DFT results

Formula; Space group; System; Functional; Remark; Result
cubic rocksalt (B1) AlN with 8.33% scandium substitution on the cation sublattice; -; 0 GPa, Al44Sc4N48 quasirandom supercell, single configuration; DFT-LDA; the same calculation in r2SCAN+rVV10 missed its lab check; energy relative to the wurtzite phase 142.9 meV per formula unit
a regular C-C bond with added 2 F near the interface of SiO2 on the polar faces of 4H-SiC (model 4); -; 1.1 Å into the 4H-SiC from interface 1, the Si face, (0001), of 4H-SiC against SiO2; HISS; "one site in one model; shallow levels aren't counted; the passivant doesn't stay bonded at the defect; the defect moves or rebonds away from this site"; "stable charge with the Fermi level at the VBM of 4H-SiC 2 e; stable charge with the Fermi level at the CBM of 4H-SiC -2 e"
transition state for N diffusion into Mo(110); -; the most weakly bound atom of an adsorbed layer of 5.3 N atoms/nm² (3 per cell), with the others left on the surface, between its most stable site up to 2.15 Å deep and that 2.15 to 4.3 Å deep; rev-vdW-DF2; -; "largest displacement of a host atom (in the cell, from all its N atoms together) 0.42 Å; strain energy of the host lattice (in the cell, from all its N atoms together) 2.24 eV"
pristine tungsten (110) substrate; -; "surface W atom (bonded to 10 W, and to O of the adsorbate; 0.1 Å above the adsorbate-free surface's top heavy atom; one of 4 alike) beside reacted MeSO3H (split into CH3O2S (on W) and OH (on W)), coverage = 0.88/nm2"; r2SCAN on r2SCAN+rVV10 geometries; other products may be lower; "Bader charge of W (ground state) 0.25 e; Bader charge of W (with the core hole, counting its charge) -0.30 e; range of the initial-state W 4f7/2 shifts over the like atoms (highest less lowest) 0.10 eV"
amorphous SiO2 with 4.1 OH per nm²; -; bis(cyclopentadienyl)ruthenium adsorbed, 1.45 nm² cell; transition-state theory on rev-vdW-DF2//r2SCAN+rVV10; "not checked against measurements; one patch of a glass that a learned potential made; the slab has a lower form"; "Arrhenius activation energy of molecular desorption (250 °C) 0.80 eV; log10 of the rate constant of molecular desorption in s⁻¹ (150 °C) 7.1; log10 of the rate constant of molecular desorption in s⁻¹ (250 °C) 8.9; log10 of the rate constant of molecular desorption in s⁻¹ (350 °C) 10.1; log10 of the rate constant of molecular desorption in s⁻¹ (450 °C) 11.0"
gas-phase dissociative electron attachment e⁻ + n-C3F7 → C3F6⁻ + F; -; parent molecule: heptafluoropropyl radical; ωB97M-V//ωB97X-D3(BJ); not checked against measurements; thermochemical threshold energy at 0 K 2.22 eV
the gas-phase dissociative electron attachment e⁻ + VO(OH)2 → V(OH)2 + O⁻; -; -; ωB97M-V//ωB97X-D3(BJ); "not checked against measurements; unsure, as CCSD(T) disagrees"; thermochemical threshold energy at 0 K 4.28 eV
amorphous SiO2 on rutile SnO2(101); -; "O atom (bonded to 2 Si at 1.60 to 1.61 Å with an angle of 138°; 6.4 Å into the amorphous SiO2 from the interface) in a stack"; r2SCAN ΔSCF on HSE06 geometries; "atoms' shifts narrowly missed their lab check; one small model of the interface; includes this model's interface dipole"; core-level O 1s binding-energy shift (relative to the mean line inside the rutile SnO2) 1.04 eV
monoclinic ZrO2; P21/c; interstitial Pd; r2SCAN with HSE06 band edges; "a lower state may be missing; less sure for a partly filled d or f shell; an unsure finite-size correction; the carriers may be the host's own; a charge may not be stable; the host's gap may be too narrow"; "transition level above valence band (+4/+3) 0.46 eV; transition level below conduction band (+4/+3) 4.75 eV"
rock-salt MgO with 6 Be for Mg in 16 formula units; -; one quasi-random cell, stress-free, space group P1, pseudocubic axes a ≤ b ≤ c; DFT (PBEsol); "the same calculation in PBEsol on the r2SCAN+rVV10 structure missed its lab check; the rock-salt cell is probably only metastable; the rock-salt cell is far from its ideal form"; "optical permittivity along a 3.09; optical permittivity along b 3.11; optical permittivity along c 3.08"
bare C54-TiSi2(001) slab; -; "reaction C3H9Si* + H2O → C3H10OSi + H* at a full inhibitor layer of (dimethylamino)trimethylsilane (bound by SiMe3(NMe2) → SiC3H9* + C2H6N*; 1.3 per nm²), A = 1.57 nm², P = 10 Pa"; transition-state theory on r2SCAN+rVV10; "this method missed its lab check on layers' densities and losses; a higher saddle may lie on the way; the slab has a lower form"; "log10 of the net rate per site in s⁻¹, ignoring competing reactions (150 °C) 3.3; log10 of the net rate per site in s⁻¹, ignoring competing reactions (250 °C) 2.8; log10 of the net rate per site in s⁻¹, ignoring competing reactions (350 °C) 2.5; log10 of the net rate per site in s⁻¹, ignoring competing reactions (450 °C) 2.2"
aqueous cleavage of the Si-H bond of Si-H at a corner of a ten-atom cage cut from silicon and capped with H, as on a (111) face (a cluster model of silicon) by water; -; in neat water with 3 additional explicit waters, associative route; ωB97M-V/C-PCM//B3LYP-D4; "this method missed its lab check; the change with temperature is unreliable"; "log10 of the Eyring rate per bond in s⁻¹ (80 °C, in pure water) -11.9; log10 of the Eyring rate per bond in s⁻¹ (160 °C, in pure water) -9.0"
gas-phase dissociative ionization e⁻ + Zr(NCO)(OMe)3 → Zr(NCO)(OMe)2 + OCH3⁺ (rearranged) + 2 e⁻; -; -; ωB97M-V//ωB97X-D3(BJ); not checked against measurements; thermochemical threshold energy at 0 K 12.05 eV
underdense amorphous InGaZnO4 of density 4.75 g/cm³; -; "Ga atom (neighbours O at 1.82, 1.86, 1.87 and 1.89 Å; nearest metal In at 2.96 Å; 2.83 Å from the defect) at interstitial H (charge +1; as a hydroxyl; nearest metals In at 2.6 Å, In at 2.6 Å, Ga at 2.8 Å, Zn at 3.4 Å and In at 3.5 Å)"; HSE06 on r2SCAN geometries; "such values missed their lab check; a learned potential made the glass"; "quadrupole coupling C_Q of ⁷¹Ga -21.2 MHz; field-gradient asymmetry η 0.78"
amorphous indium-gallium oxide (3:1 In:Ga); -; "Ga atom (with a share of the trapped electrons; neighbours O at 1.85, 1.88 and 1.93 Å; nearest metal In at 2.56 Å; 4.25 Å from the defect) at interstitial H (charge -1; as a hydroxyl; nearest metals In at 2.7 Å, In at 2.7 Å, In at 2.7 Å, Ga at 2.8 Å and In at 3.2 Å)"; r2SCAN meta-GGA; "such values missed their lab check; a learned potential made the glass; metals trap two of the electrons, and in HSE06 such forms are almost never as stable as charge +1; includes a lasting rearrangement of the glass"; "quadrupole coupling C_Q of ⁷¹Ga -13.2 MHz; field-gradient asymmetry η 0.52"
amorphous HfO2 with 6.7 OH/nm²; -; "reaction PhSH → SPh* + H* (by S-H scission; PhSH = benzenethiol), 1.19 nm² periodic slab model"; rev-vdW-DF2//r2SCAN+rVV10; "r2SCAN+rVV10 missed its lab check on barriers; one patch of a glass that a learned potential made"; "activation barrier (from the adsorbed state) 0.11 eV; transition-state energy (relative to the separated reactants) -0.79 eV"
4H-CSi; P63mc; substitutional S on the C site (S_C), 4H structure, h site of the C sublattice, defect charge +2, scattering by free carriers omitted, mean over directions; HSE06 (partly with r2SCAN force constants) + T-matrix and Boltzmann transport; "the same calculation in r2SCAN missed its lab check on dopants that give free carriers; the defect's scattering is probably a little low"; "lattice thermal conductivity at 300 K (1e17 defects/cm³) 471 W/(m K); lattice thermal conductivity at 300 K (1e18 defects/cm³) 466 W/(m K); lattice thermal conductivity at 300 K (1e19 defects/cm³) 429 W/(m K); lattice thermal conductivity at 300 K (1e20 defects/cm³) 303 W/(m K); lattice thermal conductivity at 300 K (1e21 defects/cm³) 153 W/(m K)"
La-doped layered hexagonal Al0.75Sc0.25N (4.17% of cation sites, layers held flat); -; 0 GPa, Al34Sc12La2N48 quasirandom supercell, single configuration; DFT-LDA; not checked against measurements; "lattice constant a 3.423 Å; lattice constant c 4.267 Å"
dimer-reconstructed Si(100)-(2×1) surface with each dimer atom capped by one H; -; "etch step (*O)2(*SiH)SiF + HF(g) + H2O(g) → (*O)2SiF2 + *SiH2 + H2O(g) (HF breaking the Si-Si dimer bond, with H2O as the proton's relay; O inserted in two of its back bonds), in-plane supercell area: 1.18 nm2"; r2SCAN+rVV10; -; "length of the new Si-F bond in the product 1.57 Å; length of the new Si-H bond in the product 1.49 Å"
KAu3Sn3; Pmmn; r2SCAN structure, axes a < b < c; r2SCAN + SOC; -; "ballistic conductance per area (across the (001) plane) 0.374 ×10¹⁵ S/m²; ballistic conductance per area (across the (100) plane) 0.387 ×10¹⁵ S/m²; ballistic conductance per area (across the (010) plane) 0.284 ×10¹⁵ S/m²; ballistic conductance per area (across the (110) plane) 0.364 ×10¹⁵ S/m²; ballistic conductance per area (across the (101) plane) 0.380 ×10¹⁵ S/m²; ballistic conductance per area (across the (011) plane) 0.316 ×10¹⁵ S/m²"
gallium nitride GaN; -; vacancy–Mn complex (V_Ga–Mn_Ga), spin magnetic moments of 4 and 5 μB in charge states +1 and 0, respectively; DD-r2SCAN; the spin is unsure; "mass-weighted displacement ΔQ between the charge states (+1/0) 1.37 amu^½ Å; largest displacement of an atom between the charge states (+1/0) 0.13 Å"
isolated neutral Co–In diatomic system; -; for the lowest-energy unrestricted determinant found; scalar-relativistic r2SCAN; -; "expectation value of S² (1.3 Å apart) 0.12; expectation value of S² (1.4 Å apart) 0.41; expectation value of S² (1.5 Å apart) 2.10; expectation value of S² (1.6 Å apart) 2.12; expectation value of S² (1.8 Å apart) 2.23; expectation value of S² (2 Å apart) 2.05"
PtPb2 intermetallic; I4/mcm; r²SCAN geometry; DFT (PBEsol); -; "ballistic conductance per area (across the (001) plane) 0.443 ×10¹⁵ S/m²; ballistic conductance per area (across the (100) plane) 0.593 ×10¹⁵ S/m²; ballistic conductance per area (across the (110) plane) 0.594 ×10¹⁵ S/m²; ballistic conductance per area (across the (101) plane) 0.511 ×10¹⁵ S/m²; ballistic conductance per area (across the (111) plane) 0.535 ×10¹⁵ S/m²"
gas-phase ion-pair formation e⁻ + RuCpMe(CO)2 → RuCp(CO)2⁺ + CH3⁻ + e⁻; -; -; PBE0-D3(BJ)//ωB97X-D3(BJ); not checked against measurements; thermochemical threshold energy at 0 K 9.28 eV
Li2Ga intermetallic; Cmcm; geometry optimized at the r²SCAN level, axis convention c < a < b; HSE06 hybrid DFT; -; ballistic conductance per area (across the (111) plane) 0.488 ×10¹⁵ S/m²
ZnF2(110) slab; -; ligand transfer F* + SiCl2(CH3)2 → Cl* + SiFCl(CH3)2, which hands Cl to a top Zn atom (originally bonded to 5 F), in-plane supercell area: 1.65 nm2; transition-state theory on RPBE//r2SCAN+rVV10; r2SCAN+rVV10 missed its lab check on barriers; "log10 of the rate of crossing the barrier in s⁻¹ (from the gas at 1 Torr, per free site, 150 °C) -12.5; log10 of the rate of crossing the barrier in s⁻¹ (from the gas at 1 Torr, per free site, 250 °C) -10.1; log10 of the rate of crossing the barrier in s⁻¹ (from the gas at 1 Torr, per free site, 350 °C) -8.4"
gas-phase ligand-exchange reaction BCl3 + AlI3 → BCl2I + AlClI2; -; -; PW6B95-D3(BJ)//ωB97X-D3(BJ); not checked against measurements; reaction enthalpy at 298 K 19.7 kJ/mol
the aqueous cleavage of the Si-O bond of Si(OH)2-O in the ring Si(OH)2O(Si(OH)2O)3 (a cluster model of SiO2) by H3PO4; -; 3 further explicit waters, etchant at 1 mol/L, associative path; ωB97M-V/SMD//B3LYP-D4; this method missed its lab check; "gas-phase electronic part of the Gibbs energy barrier at 25 °C 74.2 kJ/mol; continuum solvation part of the Gibbs energy barrier at 25 °C -12.5 kJ/mol; zero-point part of the Gibbs energy barrier at 25 °C -2.0 kJ/mol; thermal enthalpy part of the Gibbs energy barrier at 25 °C -3.0 kJ/mol; entropic (-TΔS) part of the Gibbs energy barrier at 25 °C 7.1 kJ/mol"
amorphous TiO2 with 4.1 OH per nm²; -; "reaction C6H11O* + H2 → C6H12O + H* at a full inhibitor layer of 3-hexyne (bound by hexyne + H* → C6H11*; 2.7 per nm²), 1.46 nm² cell"; HSE06-D3(BJ)//r2SCAN+rVV10; "r2SCAN+rVV10 missed its lab check on layers' densities and losses; one patch of a glass that a learned potential made"; "activation barrier (from the adsorbed state) 1.56 eV; transition-state energy (relative to the separated reactants) 1.47 eV; reaction energy (from the separated reactants to the adsorbed products) 1.12 eV; reaction energy (from the separated reactants to the separated products) 2.08 eV; desorption energy of the gaseous product 0.96 eV"
the aqueous cleavage of the Ge-H bond of Ge(SiH3)F2-H (a cluster model of SiGe) by HF; -; 3 further explicit waters, etchant at 1 mol/L, associative path; LC-ωPBE-D3(BJ)/SMD//B3LYP-D4; this method missed its lab check; "Gibbs energy of the reactant complex relative to the separated reactants (25 °C) 22.5 kJ/mol; Gibbs energy of the first transition state relative to the separated reactants (Ge-F forms and H transfer, 25 °C) 23.5 kJ/mol; Gibbs energy of the intermediate relative to the separated reactants (adduct, 25 °C) 22.3 kJ/mol; Gibbs energy of the second transition state relative to the separated reactants (Ge-H breaks and H transfer, 25 °C) 126.6 kJ/mol; Gibbs energy of the product complex relative to the separated reactants (25 °C) 0.9 kJ/mol"
the aqueous cleavage of the Si-C bond of Si(OSiH3)2(OH)-CH3 (a cluster model of a low-k organosilicate) by HF2⁻; -; 3 further explicit waters, etchant at 1 mol/L, associative path; ωB97M-V/SMD//B3LYP-D4; this method missed its lab check; "gas-phase electronic part of the Gibbs energy barrier at 25 °C 47.5 kJ/mol; continuum solvation part of the Gibbs energy barrier at 25 °C 53.1 kJ/mol; zero-point part of the Gibbs energy barrier at 25 °C 3.5 kJ/mol; thermal enthalpy part of the Gibbs energy barrier at 25 °C 0.5 kJ/mol; entropic (-TΔS) part of the Gibbs energy barrier at 25 °C 54.2 kJ/mol"
reaction C2H4* → 2 CH2* on Si-terminated hexagonal MoSi2(10-11); -; -; harmonic transition-state theory on RPBE//rev-vdW-DF2; a much lower path may exist; "log10 of the forward rate constant in s⁻¹ (200 °C) -5.2; log10 of the forward rate constant in s⁻¹ (300 °C) -2.0; log10 of the forward rate constant in s⁻¹ (400 °C) 0.3; log10 of the backward rate constant in s⁻¹ (300 °C, per site at unit coverages) -3.6; log10 of the reaction probability per collision from the gas (300 °C) -11.7"